Computed values

Formula & System & Theory & Remark & +1/0 trap level above the valence band edge of 4H-SiC [eV] \\
\hline
undercoordinated C site (one dangling bond, three bonds to Si) occupied by Sb instead of C near the interface of SiO$_{2}$ on {0001}-oriented 4H-SiC & 1.0 Å inside 4H-SiC from interface 2, SiO$_{2}$/4H-SiC on the (000$\bar{1}$) C face & TASK & one site in one model; its depth differs with its charge; the same calculation in HSE06 missed its lab check & 0.30 \\